Calculated properties

When indium aluminum antimonide (InAl$_{3}$Sb$_{4}$) (No. 121) (+2% biaxial strain in the (100) plane) is calculated with r2SCAN, the volume is 31.4 Å³/atom.
When CdCu2O3 (Pmmn) is calculated with PBEsol, the volume is 11.7 Å³/atom.
We ran HISS on TiPt5P (P4/mmm) and found that its density of states within about 0.2 eV of the Fermi level is 0.402 states/eV per atom.
We ran LDA (VWN) on V2CGe (C2/m) and found that its density of states within about 0.2 eV of the Fermi level is 0.879 states/eV per atom and its mean Fermi velocity is 3.118 10⁵ m/s.
We ran r2SCAN on PdNiAgIn2 (P3m1) and found that its phonon-limited resistivity at 300 K is 11.1 μΩ cm.
We ran WC on cesium scandium sulfide (CsScS$_{2}$) (No. 166) and found that its hole mass (harmonic mean over directions) is 0.503 m_e.
We ran PET-OMAD-S (machine-learned potential) on CdB2GeO6 (R-3) and found that its elastic constant C44 is 48.24 GPa, its Poisson's ratio (Hill average) is 0.305, its longitudinal speed of sound in a polycrystal is 6.912 km/s, its transverse speed of sound in a polycrystal is 3.661 km/s and its elastic Debye temperature is 571.1 K.
When NaAgPbSnCl6 (R3) is calculated with r2SCAN, the theoretical band gap is 3.62 eV.